Calculated properties

1. Ru(CO)2(a) → Ru(CO)(a) + CO(a) at the Al-terminated RuAl(100) surface: rev-vdW-DF2 (remark: this method missed its lab check) forward activation barrier from the adsorbed reactant 2.00 eV